Calculated properties

At the PBEsol on HSE06 geometries level, H_i-F_O in monoclinic zirconium dioxide (charge +1, spin 1/2, on the O site with 3 Zr at a mean 2.09 Å, about C1 symmetry, nucleus: Zr with 7 O at 2.05 to 2.25 Å, 3.34 Å from the atom with the most spin) (remark: hardly checked against measurements for such a metal; this charge is never the stable one; the orbital term is left out, and may be large; the isotropic part lacks core polarization) shows an axial ⁹¹Zr hyperfine coupling b (A∥ = a + 2b) of 1.36 MHz.
At the PBEsol on HSE06 geometries level, H_i-H_i in HZO (HfZrO4) in Pc (polar orthorhombic phase, Hf and Zr in alternate (001) planes, charge -1, spin 1/2, about C1 symmetry, nucleus: Zr with 7 O at 2.06 to 2.33 Å and 1 H at 2.22 Å, 3.71 Å from the atom with the most spin) (remark: hardly checked against measurements for such a metal; this charge is never the stable one; the orbital term is left out, and may be large; the isotropic part lacks core polarization) shows an axial ⁹¹Zr hyperfine coupling b (A∥ = a + 2b) of -6.38 MHz.